Simulation summary

compound  symmetry  theory  remark  V/N [Å³ per atom]
Zr4ZnGa  I422  PET-OMAD-S (machine-learned potential)  doubtful: it relaxed to a cell whose proportions differ from the given one's by over 8%  19